α-cristobalite SiO2(101) with 4.9 single silanols per nm², band of the bend of OH bonded to Ga (2 modes per cell) at the reacting site before the step Ga-O-H* + HfCl4 → Ga-O-HfCl3* + HCl (earlier: GaMe3 binds at O-H and loses Me as CH4, then H2O replaces the grafted group's Me with OH, releasing CH4 (twice)), 1.6 nm² cell by PBEsol (remark: not checked against measurements; another conformer than in r2SCAN+rVV10; rough, from few k-points) → infrared intensity (per cell, summed over both in-plane directions) 300 km/mol